Computed values

Compound & Symmetry & lab value & Functional & Remark & Result \\
\hline
ilmenite CdSnO3 & R-3 & band gap 3.07 eV (ilmenite) & optB86b-vdW & - & theoretical smallest direct gap 1.318 eV \\
InNiCoMn & F-43m, cubic & - & PET-OMat-S (machine-learned potential) & - & bulk modulus 144 GPa \\
Y3MgN & Pm-3m, cubic & - & OFR2 & - & theoretical band gap 0.00 eV \\
Pb3HgSe3Te & R3m, rhombohedral & - & PBEsol & without LO-TO splitting & highest zone-center phonon frequency 166 cm⁻¹ \\
Ba2BN2Cl & R-3m, rhombohedral & - & LAK & - & volume 24.8 Å³ per atom \\
GaHf2N & P63/mmc, hexagonal & - & BLYP & - & density of states within about 0.2 eV of the Fermi level 0.295 states/eV per atom \\
La3Cs3S3Te2Se & Cm, monoclinic & - & BEEF-vdW & - & formation energy -1.80 eV per atom \\
RuFrCl4F2 & P-1, triclinic & - & r2SCAN & not the ground state & net magnetic moment 0.38 μB per atom \\